We ran scalar-relativistic CCSD(T) on a free pair of neutral lithium and zinc atoms (lowest potential curve found, separated-atom asymptote set to zero) (remark: not checked against measurements) and found that its interaction energy (1.3 Å apart) is 7.191 eV, its interaction energy (1.4 Å apart) is 5.346 eV, its interaction energy (1.5 Å apart) is 3.993 eV, its interaction energy (1.6 Å apart) is 2.991 eV, its interaction energy (1.8 Å apart) is 1.719 eV and its interaction energy (2 Å apart) is 0.867 eV.
When a free pair of neutral hydrogen and cesium atoms (lowest potential curve found, separated-atom asymptote set to zero) is calculated with scalar-relativistic PBE0 (remark: not checked against measurements), the interaction energy (2 Å apart) is -1.255 eV.
We ran scalar-relativistic LDA on a free pair of neutral iron and copper atoms (lowest potential curve found, separated-atom asymptote set to zero) (remark: not checked against measurements) and found that its interaction energy (0.6 Å apart) is 612.0 eV, its interaction energy (0.7 Å apart) is 343.9 eV, its interaction energy (0.8 Å apart) is 203.8 eV, its interaction energy (0.9 Å apart) is 122.9 eV, its interaction energy (1 Å apart) is 73.59 eV and its interaction energy (1.1 Å apart) is 43.97 eV.
When a free pair of neutral cadmium and iodine atoms (lowest potential curve found, separated-atom asymptote set to zero) is calculated with scalar-relativistic Hartree-Fock (remark: not checked against measurements), the interaction energy (0.35 Å apart) is 9370.0 eV, the interaction energy (0.4 Å apart) is 6532.4 eV, the interaction energy (0.45 Å apart) is 4750.6 eV, the interaction energy (0.5 Å apart) is 3536.0 eV, the interaction energy (0.6 Å apart) is 2012.3 eV and the interaction energy (0.7 Å apart) is 1177.1 eV.
We ran scalar-relativistic PBE0 on a free pair of neutral indium and tellurium atoms (lowest potential curve found, separated-atom asymptote set to zero) (remark: not checked against measurements) and found that its interaction energy (2.4 Å apart) is -2.391 eV.
We ran scalar-relativistic ωB97M-V on a free pair of neutral lithium and gallium atoms (lowest potential curve found, separated-atom asymptote set to zero) (remark: not checked against measurements) and found that its interaction energy (2.2 Å apart) is -0.429 eV.
We ran scalar-relativistic Hartree-Fock on an isolated pair of neutral He and As atoms (lowest electronic state found, relative to the separate atoms) (remark: not checked against measurements) and found that its interaction energy (0.07 Å apart) is 8025.0 eV, its interaction energy (0.1 Å apart) is 4705.5 eV, its interaction energy (0.125 Å apart) is 3283.7 eV, its interaction energy (0.15 Å apart) is 2392.0 eV, its interaction energy (0.2 Å apart) is 1369.0 eV and its interaction energy (0.25 Å apart) is 843.6 eV.
We ran scalar-relativistic Hartree-Fock on an isolated neutral Sn–Sn atom pair (lowest potential curve found, separated-atom asymptote set to zero) (remark: not checked against measurements) and found that its interaction energy (0.8 Å apart) is 719.7 eV, its interaction energy (0.9 Å apart) is 462.3 eV, its interaction energy (1 Å apart) is 295.9 eV, its interaction energy (1.1 Å apart) is 188.1 eV, its interaction energy (1.2 Å apart) is 120.4 eV and its interaction energy (1.3 Å apart) is 78.15 eV.